When a surface O atom (bonded to 3 La; 2.8 Å below the surface's top heavy atom; one of 2 alike) of fluorinated hexagonal La2O3(0001), with 15.0 F per nm² is calculated with r2SCAN ΔSCF on r2SCAN+rVV10 geometries (remark: its lab check passed, but had no case like this; one of several forms of this termination; the surface is metastable, as it has a lower form; the substrate's O line converged slowly), the O 1s CLS in the initial-state approximation, relative to the substrate peak is -0.46 eV. We ran PBEsol on HSE06 geometries on Cl on a lattice site in diamond (carbon) (charge +1, spin 1, about C2v symmetry, nucleus: Cl with 4 C at 1.69 to 2.03 Å, part of the defect, 2.03 Å from the atom with the most spin) and found that its spin-up minus spin-down electron count in the atom's Voronoi cell is 0.288 electrons. When the reaction CH3C(C)NCHC* + O* → CH2C(C)NCHC* + OH* on Ni(111) is calculated with r2SCAN+rVV10//rev-vdW-DF2 (remark: not checked against measurements), the ΔE of reaction with adsorbates at infinite separation is 0.59 eV. When the reaction PH3(g) + H* → PH2* + H2(g) (exchange with a surface group; the two bonds swap partners) at a surface Si atom on Si(110)-H surface (1.25 nm² simulation cell) is calculated with RPBE//r2SCAN+rVV10 (remark: not checked against measurements), the ΔE_ads before reaction (negative if bound) is 0.07 eV, the ΔE_rxn from the separated reactants to the separated products is 0.15 eV, the energy of the adsorbed products relative to the separated reactants, before desorption is 0.16 eV and the energy cost of desorbing the gaseous product from the surface is -0.01 eV. We ran PW6B95-D3(BJ)//ωB97X-D3(BJ) on the gas-phase ligand exchange Ru(C2H5)Cp(CO)2 + AlH3 → RuHCp(CO)2 + AlH2(C2H5) (remark: not checked against measurements) and found that its activation enthalpy ΔH‡ at 298 K for the singlet pathway from isolated reactants is 82.7 kJ mol⁻¹. We ran ωB97M-V//r2SCAN+rVV10 on the reaction GaCH3(g) → GaCH3* (adsorption of a growth species) on H-covered AlN(0001) surface (3/4 ML H, 1.00 nm² supercell) (remark: not checked against measurements) and found that its adsorbate binding energy Eb (negative if bound) is -2.64 eV. When O on C's site next to a vacancy of C in 3C-SiC (F-43m) (3C polytype, charge +1, spin 1/2, about Cs symmetry, nucleus: Si with 4 C at 1.88 to 1.89 Å, 3.05 Å from the atom with the most spin, mean of 2 alike) is calculated with HSE06 (remark: the isotropic part lacks core polarization), the eigenvalue of A(²⁹Si) closest to zero is -13.8 MHz, the middle principal silicon-29 HFC value by magnitude is -14.3 MHz and the ²⁹Si HF tensor principal value Aii (largest in magnitude) is -21.2 MHz. When a substitutional Ni impurity at the Al site in zinc-blende aluminum antimonide (at the chemical-potential limit giving the lowest formation energy, Δμ(Ni) = -0.86 eV, Δμ(Al) = -0.48 eV (elemental references)) is calculated with r2SCAN+rVV10 with HSE06 band edges (remark: not checked against measurements), the defect formation energy of the 0 charge state for EF at the valence band edge is 2.25 eV, the defect formation energy of the -1 charge state for EF at the valence band edge is 2.84 eV, the defect formation energy of the -2 charge state for EF at the valence band edge is 4.20 eV, the defect formation energy of the -3 charge state for EF at the valence band edge is 6.30 eV and the E_form (EF at midgap) is 1.96 eV. When the etch reaction Co(s) + 2 HCl(g) + TMEDA(g) → CoCl2(TMEDA)(g) + H2(g) (TMEDA = tetramethylethylenediamine) of Co (bulk) (P63/mmc) is calculated with rev-vdW-DF2//r2SCAN+rVV10 (remark: only r2SCAN+rVV10 has a lab check's verdict), the ΔE_rxn per atom removed (overall reaction) is -0.60 eV. We ran r2SCAN on an O atom (bonded to 3 Ga; 4.00 Å from the defect) at interstitial H (charge -1; as H on metal; nearest metals Ga at 1.6 Å, Ga at 2.4 Å, Ga at 2.6 Å, Ga at 2.9 Å and Ga at 2.9 Å) in non-crystalline Ga2O3 (remark: not checked against measurements; a learned potential made the glass; the structure isn't a minimum in HSE06; usually not the lowest form at this charge; without the cell's charged background, about 0.2 eV higher per unit of positive charge; with the core hole its sign may differ) and found that its initial-state ΔBE(O 1s) vs. the O mean in the defect-free film is 0.52 eV and its ΔEB(O 1s, initial state) with respect to the same site in the defect-free cell is 0.06 eV. We ran detailed balance with unit sticking on RPBE//rev-vdW-DF2 on Sc(N(CH3)2)3 adsorbed on Sc/Si-terminated ScSi(010) (axes c < a < b) (remark: the same calculation in rev-vdW-DF2 missed its lab check on binding energies; the program warned about an electronic state) and found that its desorption rate constant at 200 °C, log10(k/s⁻¹) is 2.1, its desorption rate constant at 300 °C, log10(k/s⁻¹) is 5.1 and its desorption rate constant at 400 °C, log10(k/s⁻¹) is 7.2. When AlN:P (wurtzite, 4.17% of anion sites substituted) (variable-cell relaxation to zero stress, Al48P2N46 supercell, single-domain state) is calculated with r2SCAN+rVV10 (remark: not checked against measurements), the e33 is 1.52 C/m2, the e31 is -0.54 C/m2, the e15 is -0.29 C/m2 and the e31,f is -0.96 C/m2. We ran HSE06 on a C₃≡Si• defect near the nitrided SiO2/4H-SiC interface on the (0001) and (000-1) faces (0.7 Å into the 4H-SiC from interface 1, the Si face, (0001), of 4H-SiC against nitrided SiO2) (remark: one site in one model) and found that its net magnetic moment (spin only) in charge state +1 is 0.00 μB, its minimum bond length at the Si atom (Si–C bond), charge state +1 is 1.812 Å and its Q(Si) from IAO analysis, charge state +1 is 1.19 e. We ran HISS on H-decorated O vacancy near the interface of amorphous Al2O3 on amorphous InGaZnO4 (depth in a-Al2O3 = 2.0 Å, relative to interface 2) (remark: one site in one model; not checked against measurements) and found that its H binding energy at fixed charge state q = +1 (free-atom reference, positive = bound) is 4.28 eV. When Al_Au-V_Au pair in Au-Al compound AuAl (P21/m) (lattice parameter β = 92 deg) is calculated with r2SCAN (remark: not checked against measurements; a lower path may exist; the path runs obliquely to this direction), the migration volume Vm across (001) is 5.3 Å^3, the ν* (Vineyard) for the hop across (001) is 17 THz and the ν_imag at the saddle point, in magnitude, across (001) is 1.4 THz. We ran HSE06-D3//r2SCAN+rVV10 on OH on the fluorinated anatase TiO2(101) surface, terminal F 5.2 nm⁻², bridging F 5.2 nm⁻² (intact molecule, surface coverage 0.86 nm^-2) (remark: not checked against measurements) and found that its binding energy to the surface (negative if bound) is -0.01 eV. When the gas-phase reaction La(iPrCp)3 + H2O → La(iPrCp)2(OH) + iPrCpH is calculated with ωB97M-V//PBE0-D3(BJ) (remark: not checked against measurements), the ΔH_298K for the reaction is 53.5 kJ mol⁻¹, the ΔGr at 298 K and 1 bar is 34 kJ mol⁻¹, the ΔGr at 500 K and 1 bar is 20 kJ mol⁻¹ and the ΔGr at 700 K and 1 bar is 6 kJ mol⁻¹. We ran HSE06 on ZrCuGeAs (P4/nmm) (r2SCAN-optimized geometry) and found that its a-axis ρ₀λ figure of merit in the constant-mean-free-path approximation is 29.6 ×10⁻¹⁶ Ω m², its ρ₀λ product along c (constant mean free path approximation) is 95.9 ×10⁻¹⁶ Ω m² and its resistivity times electron mean free path (same λ for all states, from the directional mean of the conductivity) is 38.5 ×10⁻¹⁶ Ω m². We ran RPBE//PBE0-D3(BJ) on the gas-phase reaction Ru(Me-amd)2(CO)2 → Ru(Me-amd)2(CO) + CO (Me-amd: N,N'-dimethylacetamidinate) (remark: the same calculation in ωB97M-V missed its lab check) and found that its ΔH_298K of reaction is 153.1 kJ mol⁻¹. We ran r2SCAN+rVV10 on one Ag atom on a free-standing trigonal-prismatic (1H) WSe2 monolayer with two adjacent Se top-bottom pairs missing (at the relaxed adatom position) and found that its Bader charge of Ag is 0.08 e, its atomic moment of silver by Hirshfeld analysis is 0.03 μB, its total magnetic moment is 1 μB and its nearest-neighbor Ag–W distance is 2.77 Å. We ran RPBE//rev-vdW-DF2 on the deposition reaction Mo(CO)6 + 2 SiCl4 + 4 H2 → MoSi2 + 6 CO + 8 HCl (solid MoSi2, all other species gaseous) (remark: this method missed its lab check, putting depositions too far uphill) and found that its reaction energy (electronic) is 8.65 eV, its reaction free energy at 200 °C with each gas at 1 bar is 3.36 eV, its reaction free energy at 300 °C with each gas at 1 bar is 2.32 eV and its reaction free energy at 400 °C with each gas at 1 bar is 1.29 eV. When the reaction Ru(C2H5)Cp(CO)2* → Ru(cyclo[CCHCHCHCH])(C2H5)(CO)2* + H* on Ru(0001) precovered with 10.1 O per nm² (1.59 nm² cell) is calculated with harmonic transition-state theory on optB88-vdW//rev-vdW-DF2 (remark: the same calculation in rev-vdW-DF2 missed its lab check on clean surfaces' barriers; any barrier to entering the layer is left out; may be too fast, as any rise to the separated fragments isn't counted), the log10 of the reactive sticking coefficient at 300 °C, neglecting site blocking by the layer is -3.6. We ran HSE06 on missing O atom near the interface of amorphous SiO2 with amorphous InGaZnO4 (mixed Ga/In/Zn coordination (1/1/1), 2.2 Å inside a-InGaZnO4 from interface 1) (remark: one site in one model; a metastable level; the glass itself may hold the carrier; this method missed its lab check; includes rebonding) and found that its vertical charge transition level above the VBM of amorphous InGaZnO4 (charge +1 → 0) is 3.18 eV, its lattice relaxation energy following the vertical +1 → 0 transition is 1.31 eV, its vertical charge transition level above the VBM of amorphous InGaZnO4 (charge 0 → +1) is 0.48 eV, its lattice relaxation energy following the vertical 0 → +1 transition is 1.39 eV and its ΔQ (+1/0) is 8.4 amu^½ Å. We ran r2SCAN with HSE06 band edges on a substitutional Ru impurity at the Nb site in B-niobium(V) oxide (C2/c) (remark: such peaks were too low in GaN) and found that its photoluminescence peak energy for radiative recombination of a conduction-band electron with the defect in charge state +1 is 1.91 eV.